Calculated properties

Compound	Symmetry	Method	Permittivity at 633 nm (ε1)	Permittivity at 633 nm (ε2)
CoMnScSi$_2$	I$\bar{4}$m2, no. 119	DFT (r2SCAN)	1.6	18
Zn$_2$Rh	Pnma, no. 62	DFT (r2SCAN)	-3.8	22
AgAuSe4	P21/m	r2SCAN+rVV10	14	14
InPd$_5$Sc$_3$	P6$_3$/mcm, no. 193	DFT (r2SCAN)	-2.7	13
Pt$_2$Ba$_2$Ge	C2/c, no. 15	DFT (r2SCAN)	1.9	15
Zr$_2$Sc	Cmcm, no. 63	DFT (r2SCAN)	-0.41	27
Pd$_3$BBi	Pm$\bar{3}$m, no. 221	DFT (r2SCAN)	14	11
La4ScMg	P4/mmm, no. 123	DFT (r2SCAN)	-10	21
PtRu$_5$Y$_6$	Immm, no. 71	DFT (r2SCAN)	-3.9	11
Al$_6$ZnAu$_2$	Immm, no. 71	DFT (r2SCAN)	4.9	7.4
Al$_2$Ni$_7$Ca$_3$	R$\bar{3}$m, no. 166	DFT (r2SCAN)	-9.2	14
HfIr4Zn2Ga	P4/mmm	DFT (r2SCAN)	8.5	16